crystal & case & method & remark & result \\
\hline
interstitial H in a non-crystalline In-Ga-Zn mixed oxide (In:Ga:Zn = 2:1:3 by moles of metal) & avg. over sites & DD-PBE0 + transition-state theory with r2SCAN prefactors & a learned potential made the glass; not checked against measurements; only 10 of 28 sites gave a value; in r2SCAN it would probably ionise first at some sites; a larger cell would probably lower r2SCAN's barrier at most sites & common logarithm of the jump frequency in s⁻¹, lowest-barrier step from H on a metal to a hydroxyl group, charge -1, 100 °C 0.1; common logarithm of the jump frequency in s⁻¹, lowest-barrier step from H on a metal to a hydroxyl group, charge -1, 250 °C 3.8; common logarithm of the jump frequency in s⁻¹, lowest-barrier step from H on a metal to a hydroxyl group, charge -1, 400 °C 6.0 \\
interstitial H$_{2}$ molecule in 4:1:1 amorphous In-Ga-Zn oxide (ratio In:Ga:Zn) & mean over near-void sites & HSE06 + transition-state theory with r2SCAN prefactors & a learned potential made the glass; not checked against measurements & log10 of the lowest-energy-barrier H$_{2}$ hop rate per second at 100 °C (charge 0) -1.0; log10 of the lowest-energy-barrier H$_{2}$ hop rate per second at 250 °C (charge 0) 2.8; log10 of the lowest-energy-barrier H$_{2}$ hop rate per second at 400 °C (charge 0) 4.9 \\
interstitial H in non-crystalline InGaZnO$_{4}$ & avg. over sites & r2SCAN + transition-state theory & a learned potential made the glass; not checked against measurements; in r2SCAN it would probably ionise first at some sites & log₁₀ Γ (Γ in s⁻¹), minimum-barrier H hop between metal sites, charge -1, T = 100 °C 2.8; log₁₀ Γ (Γ in s⁻¹), minimum-barrier H hop between metal sites, charge -1, T = 250 °C 5.8; log₁₀ Γ (Γ in s⁻¹), minimum-barrier H hop between metal sites, charge -1, T = 400 °C 7.4 \\
V_O-2H complex in a-InGaO with In:Ga = 1:2 & avg. over sites & DD-PBE0 + transition-state theory with r2SCAN prefactors & a learned potential made the glass; not checked against measurements; a larger cell would probably lower r2SCAN's barrier at some sites & decimal logarithm of the per-second rate of the lowest-barrier step from two metal-bonded H to one metal-bonded H plus a hydroxyl group at 100 °C, charge 0 -3.9; decimal logarithm of the per-second rate of the lowest-barrier step from two metal-bonded H to one metal-bonded H plus a hydroxyl group at 250 °C, charge 0 1.0; decimal logarithm of the per-second rate of the lowest-barrier step from two metal-bonded H to one metal-bonded H plus a hydroxyl group at 400 °C, charge 0 3.7 \\
interstitial H in a non-crystalline In-Ga-Zn mixed oxide (In:Ga:Zn = 5:1:6 by moles of metal) & avg. over sites & HISS + transition-state theory with r2SCAN prefactors & a learned potential made the glass; not checked against measurements; in r2SCAN it would probably ionise first at some sites & log₁₀ Γ (Γ in s⁻¹), minimum-barrier H hop between metal sites, charge -1, T = 100 °C 1.6; log₁₀ Γ (Γ in s⁻¹), minimum-barrier H hop between metal sites, charge -1, T = 250 °C 4.9; log₁₀ Γ (Γ in s⁻¹), minimum-barrier H hop between metal sites, charge -1, T = 400 °C 6.7 \\
an O vacancy holding one H in amorphous In-Zn oxide (In:Zn = 1:5) & mean over sites & r2SCAN + transition-state theory & a learned potential made the glass; not checked against measurements; in r2SCAN it would probably ionise first at some sites & common logarithm of the jump frequency in s⁻¹, lowest-barrier step from H on a metal to a hydroxyl group, charge +1, 100 °C -2.4; common logarithm of the jump frequency in s⁻¹, lowest-barrier step from H on a metal to a hydroxyl group, charge +1, 250 °C 2.1; common logarithm of the jump frequency in s⁻¹, lowest-barrier step from H on a metal to a hydroxyl group, charge +1, 400 °C 4.7 \\
interstitial H$_{2}$ molecule in 1:3:2 amorphous In-Ga-Zn oxide (ratio In:Ga:Zn) & mean over near-void sites & HSE06 (relaxed in HSE06) + transition-state theory with r2SCAN prefactors & a learned potential made the glass; not checked against measurements & log10 rate constant (s⁻¹) for the lowest-barrier conversion of H$_{2}$ into one metal-bound H and a hydroxyl, q = 0, T = 100 °C 2.4; log10 rate constant (s⁻¹) for the lowest-barrier conversion of H$_{2}$ into one metal-bound H and a hydroxyl, q = 0, T = 250 °C 5.1; log10 rate constant (s⁻¹) for the lowest-barrier conversion of H$_{2}$ into one metal-bound H and a hydroxyl, q = 0, T = 400 °C 6.6 \\
H_i in a-In-Zn-O (In:Zn = 1:2) & avg. over sites & HISS + transition-state theory with r2SCAN prefactors & a learned potential made the glass; not checked against measurements; only 5 of 28 sites gave a value; in r2SCAN it would probably ionise first at some sites; a larger cell would probably lower r2SCAN's barrier at most sites & common logarithm of the jump frequency in s⁻¹, lowest-barrier step from H on a metal to a hydroxyl group, charge -1, 100 °C -1.9; common logarithm of the jump frequency in s⁻¹, lowest-barrier step from H on a metal to a hydroxyl group, charge -1, 250 °C 2.4; common logarithm of the jump frequency in s⁻¹, lowest-barrier step from H on a metal to a hydroxyl group, charge -1, 400 °C 4.8 \\
H$_{2}$ interstitial in amorphous In-Ga oxide with a cation ratio of In:Ga = 2:1 & mean over near-void sites & HSE06 (relaxed in HSE06) + transition-state theory with r2SCAN prefactors & a learned potential made the glass; not checked against measurements & log10 of the lowest-energy-barrier H$_{2}$ hop rate per second at 100 °C (charge 0) -4.2; log10 of the lowest-energy-barrier H$_{2}$ hop rate per second at 250 °C (charge 0) 0.6; log10 of the lowest-energy-barrier H$_{2}$ hop rate per second at 400 °C (charge 0) 3.2 \\
H at an O vacancy site in amorphous In Zn oxide with In and Zn in the atomic ratio 5:1 & avg. over sites & HSE06 + transition-state theory with r2SCAN prefactors & a learned potential made the glass; not checked against measurements; only 10 of 21 sites gave a value; in r2SCAN it would probably ionise first at most sites & log₁₀ Γ (Γ in s⁻¹), minimum-barrier H hop between metal sites, charge +1, T = 100 °C -7.7; log₁₀ Γ (Γ in s⁻¹), minimum-barrier H hop between metal sites, charge +1, T = 250 °C -1.8; log₁₀ Γ (Γ in s⁻¹), minimum-barrier H hop between metal sites, charge +1, T = 400 °C 1.5 \\
interstitial H in amorphous In-Ga-Zn oxide (In:Ga:Zn = 1:4:1) & mean over sites & HISS + transition-state theory with r2SCAN prefactors & a learned potential made the glass; not checked against measurements; in r2SCAN it would probably ionise first at some sites; a larger cell would probably lower r2SCAN's barrier at some sites & common logarithm of the jump frequency in s⁻¹, lowest-barrier step from H on a metal to a hydroxyl group, charge -1, 100 °C -4.8; common logarithm of the jump frequency in s⁻¹, lowest-barrier step from H on a metal to a hydroxyl group, charge -1, 250 °C 0.4; common logarithm of the jump frequency in s⁻¹, lowest-barrier step from H on a metal to a hydroxyl group, charge -1, 400 °C 3.3 \\
H at an O vacancy site in amorphous Ga Zn oxide with Ga and Zn in the atomic ratio 1:1 & avg. over sites & HSE06 + transition-state theory with r2SCAN prefactors & a learned potential made the glass; not checked against measurements & log₁₀ Γ (Γ in s⁻¹), minimum-barrier H hop between metal sites, charge +1, T = 100 °C -11.9; log₁₀ Γ (Γ in s⁻¹), minimum-barrier H hop between metal sites, charge +1, T = 250 °C -4.7; log₁₀ Γ (Γ in s⁻¹), minimum-barrier H hop between metal sites, charge +1, T = 400 °C -0.7 \\
H_i in a-In-Ga-O (In:Ga = 1:5) & avg. over sites & DD-PBE0 + transition-state theory with r2SCAN prefactors & a learned potential made the glass; not checked against measurements & log10(k/s⁻¹) for the lowest-barrier proton transfer between O atoms at 100 °C, q = +1 2.6; log10(k/s⁻¹) for the lowest-barrier proton transfer between O atoms at 250 °C, q = +1 5.6; log10(k/s⁻¹) for the lowest-barrier proton transfer between O atoms at 400 °C, q = +1 7.3 \\
H at an O vacancy site in amorphous In Zn oxide with In and Zn in the atomic ratio 1:3 & avg. over sites & DD-PBE0 + transition-state theory with r2SCAN prefactors & a learned potential made the glass; not checked against measurements; only 10 of 21 sites gave a value; in r2SCAN it would probably ionise first at some sites & log₁₀ Γ (Γ in s⁻¹), minimum-barrier H hop between metal sites, charge +1, T = 100 °C -5.1; log₁₀ Γ (Γ in s⁻¹), minimum-barrier H hop between metal sites, charge +1, T = 250 °C 0.3; log₁₀ Γ (Γ in s⁻¹), minimum-barrier H hop between metal sites, charge +1, T = 400 °C 3.3 \\
O vacancy holding two H in amorphous In-Ga-Zn oxide (In:Ga:Zn = 5:1:3) & avg. over sites & HSE06 + transition-state theory with r2SCAN prefactors & a learned potential made the glass; not checked against measurements; a larger cell would probably lower r2SCAN's barrier at most sites & decimal logarithm of the per-second rate of the lowest-barrier step from two metal-bonded H to one metal-bonded H plus a hydroxyl group at 100 °C, charge 0 -4.3; decimal logarithm of the per-second rate of the lowest-barrier step from two metal-bonded H to one metal-bonded H plus a hydroxyl group at 250 °C, charge 0 0.6; decimal logarithm of the per-second rate of the lowest-barrier step from two metal-bonded H to one metal-bonded H plus a hydroxyl group at 400 °C, charge 0 3.4 \\
one H atom captured in an O vacancy in a-InGaZnO_x (In:Ga:Zn = 2:3:1) & avg. over sites & HISS + transition-state theory with r2SCAN prefactors & a learned potential made the glass; not checked against measurements; in r2SCAN it would probably ionise first at some sites & log₁₀ Γ (Γ in s⁻¹), minimum-barrier H hop between metal sites, charge +1, T = 100 °C -5.0; log₁₀ Γ (Γ in s⁻¹), minimum-barrier H hop between metal sites, charge +1, T = 250 °C 0.1; log₁₀ Γ (Γ in s⁻¹), minimum-barrier H hop between metal sites, charge +1, T = 400 °C 3.0 \\
V_O-2H complex in a-GaZnO with Ga:Zn = 1:5 & avg. over sites & HISS + transition-state theory with r2SCAN prefactors & a learned potential made the glass; not checked against measurements & common logarithm of the lowest-barrier rate per second for two H on metal sites combining into H$_{2}$, q = 0, 100 °C -14.4; common logarithm of the lowest-barrier rate per second for two H on metal sites combining into H$_{2}$, q = 0, 250 °C -6.4; common logarithm of the lowest-barrier rate per second for two H on metal sites combining into H$_{2}$, q = 0, 400 °C -1.9 \\
an O vacancy holding one H in amorphous In-Ga-Zn oxide (In:Ga:Zn = 1:3:6) & mean over sites & HISS + transition-state theory with r2SCAN prefactors & a learned potential made the glass; not checked against measurements & common logarithm of the jump frequency in s⁻¹, lowest-barrier step from H on a metal to a hydroxyl group, charge +1, 100 °C -6.1; common logarithm of the jump frequency in s⁻¹, lowest-barrier step from H on a metal to a hydroxyl group, charge +1, 250 °C -0.7; common logarithm of the jump frequency in s⁻¹, lowest-barrier step from H on a metal to a hydroxyl group, charge +1, 400 °C 2.4 \\
interstitial H in amorphous In-Ga-Zn oxide (In:Ga:Zn = 3:1:2) & mean over sites & DD-PBE0 + transition-state theory with r2SCAN prefactors & a learned potential made the glass; not checked against measurements; in r2SCAN it would probably ionise first at some sites & log₁₀ Γ (Γ in s⁻¹), minimum-barrier H hop between metal sites, charge -1, T = 100 °C 1.9; log₁₀ Γ (Γ in s⁻¹), minimum-barrier H hop between metal sites, charge -1, T = 250 °C 5.1; log₁₀ Γ (Γ in s⁻¹), minimum-barrier H hop between metal sites, charge -1, T = 400 °C 6.9 \\
H_i in a-Ga-Zn-O (Ga:Zn = 1:2) & avg. over sites & HISS + transition-state theory with r2SCAN prefactors & a learned potential made the glass; not checked against measurements; in r2SCAN it would probably ionise first at some sites; a larger cell would probably lower r2SCAN's barrier at some sites & common logarithm of the jump frequency in s⁻¹, lowest-barrier step from H on a metal to a hydroxyl group, charge -1, 100 °C -6.2; common logarithm of the jump frequency in s⁻¹, lowest-barrier step from H on a metal to a hydroxyl group, charge -1, 250 °C -0.7; common logarithm of the jump frequency in s⁻¹, lowest-barrier step from H on a metal to a hydroxyl group, charge -1, 400 °C 2.4 \\
an O vacancy in amorphous In-Ga-Zn oxide (In:Ga:Zn = 10:1:1) & mean over sites & r2SCAN + transition-state theory & a learned potential made the glass; not checked against measurements & common logarithm of the vacancy jump frequency in s⁻¹ over the lowest barrier, charge state +2, at 100 °C 6.9; common logarithm of the vacancy jump frequency in s⁻¹ over the lowest barrier, charge state +2, at 250 °C 8.7; common logarithm of the vacancy jump frequency in s⁻¹ over the lowest barrier, charge state +2, at 400 °C 9.6 \\
O vacancy holding two H in amorphous In-Ga-Zn oxide (In:Ga:Zn = 3:2:1) & avg. over sites & HSE06 + transition-state theory with r2SCAN prefactors & a learned potential made the glass; not checked against measurements; in r2SCAN it would probably ionise first at some sites; a larger cell would probably lower r2SCAN's barrier at some sites & common logarithm of the lowest-barrier rate per second for two H on metal sites combining into H$_{2}$, q = 0, 100 °C -4.6; common logarithm of the lowest-barrier rate per second for two H on metal sites combining into H$_{2}$, q = 0, 250 °C 0.4; common logarithm of the lowest-barrier rate per second for two H on metal sites combining into H$_{2}$, q = 0, 400 °C 3.2 \\
V_O defect in amorphous In-Ga-Zn oxide, In/Ga/Zn = 2/1/2 & avg. over sites & DD-PBE0 + transition-state theory with r2SCAN prefactors & a learned potential made the glass; not checked against measurements; in r2SCAN it would probably ionise first at most sites; a larger cell would probably lower r2SCAN's barrier at most sites & common logarithm of the vacancy jump frequency in s⁻¹ over the lowest barrier, charge state 0, at 100 °C -13.8; common logarithm of the vacancy jump frequency in s⁻¹ over the lowest barrier, charge state 0, at 250 °C -5.8; common logarithm of the vacancy jump frequency in s⁻¹ over the lowest barrier, charge state 0, at 400 °C -1.3 \\
amorphous In$_{2}$O$_{3}$ with an O vacancy & avg. over sites & DD-PBE0 + transition-state theory with r2SCAN prefactors & a learned potential made the glass; not checked against measurements; only 4 of 28 sites gave a value; in r2SCAN it would probably ionise first at most sites; a larger cell would probably lower r2SCAN's barrier at most sites & common logarithm of the vacancy jump frequency in s⁻¹ over the lowest barrier, charge state 0, at 100 °C -10.1; common logarithm of the vacancy jump frequency in s⁻¹ over the lowest barrier, charge state 0, at 250 °C -3.4; common logarithm of the vacancy jump frequency in s⁻¹ over the lowest barrier, charge state 0, at 400 °C 0.3 \\